dicobalt silicide [Pnma] / DFT-LDA (remark: doubtful: it includes the strain energy of another functional's geometry) / formation enthalpy -0.6 eV atom⁻¹; vs observed: formation enthalpy = -115 kJ/mol (298 K)